Calculated properties

GGA-PBEsol run on trigonal Se [P3221], neutral Se vacancy, 27-atom cell, from the pure elements finished: energy of formation = 1.35 eV
GGA-PBE run on Ba3Sr3Pb2O2 [P-4m2, tetragonal] (remark: doubtful) finished: G_H = 27.31 GPa, Young's modulus E in the Hill approximation = 65.90 GPa, C11 = 69.17 GPa, C12 = 21.65 GPa, C13 = 21.39 GPa, C33 = 69.43 GPa
GGA-PBE run on tetragonal WSi2 [I4/mmm], Mo substituting for W, 1 in 9 finished: N(E) within ~0.4 eV of E_F = 0.134 states/eV per atom
GGA-PBEsol run on MgZn3O4 (11-20) surface [P3m1, trigonal], 6.5 Å thick finished: mean distance to the closest neighbouring atom = 1.905 angstrom, geometric slab thickness excluding atomic radii = 4.950 angstrom, shortest interatomic distance = 1.857 angstrom